formula & case & theory & remark & result \\
\hline
Cu(111) (clean surface) & Si atom (bonded to H and 3 N) of intact adsorbed SiH(NMe2)3, 1.14 nm⁻² coverage & r²SCAN+rVV10 & - & Si–H bond length 1.57 Å; Si–N bond length 1.70 Å; z − z(top heavy atom of the adsorbate-free surface) 3.3 Å \\
H-covered Si(100)-p(2×1) with all dimers doubly occupied (one H per dimer Si) & surface Si atom (bonded to H and 2 Si, and to O of the adsorbate; level with the adsorbate-free surface's top heavy atom) beside reacted MoO2Cl2 (split into Cl2HMoO (with H from the slab, on Si) and O (on Si)), 0.85 nm⁻² coverage & r²SCAN+rVV10 & other products may be lower & Si–H bond length 1.49 Å; minimum bond distance r$_{min}$(Si–Si) 2.34 Å; longest Si–Si bond length 2.35 Å; Si–O(ads) bond length 1.65 Å \\
SiO$_{2}$ (amorphous, 4.1 surface OH per nm²) & Si atom (in C4H13N2Si; bonded to H and 2 N, and to O of the surface) of the adsorbed product of the step O-H* + SiH(NMe2)3 → O-SiH(NMe2)2* + HNMe2, 0.69 nm⁻² coverage & r²SCAN+rVV10 & one small patch, and a learned potential made the glass; the surface is metastable, as it has a lower form; the product may have lower forms & Si–H bond length 1.48 Å; minimum Si–N bond length 1.69 Å; longest Si–N bond 1.76 Å; adsorbate–surface Si–O bond length 1.64 Å; z − z(top heavy atom of the adsorbate-free surface) -0.2 Å \\
bare α-Al$_{2}$O$_{3}$ (0001) substrate & Si atom (bonded to 2 H and 2 N, and to O of the surface) of intact adsorbed SiH2(NEt2)2, 0.73 nm⁻² coverage & r²SCAN+rVV10 & partly dissociated, with a bond stretched by over 18% & Si–H bond length 1.48 Å; minimum Si–N bond length 2.02 Å; longest Si–N bond 2.04 Å; adsorbate–surface Si–O bond length 1.74 Å; z − z(top heavy atom of the adsorbate-free surface) 1.9 Å \\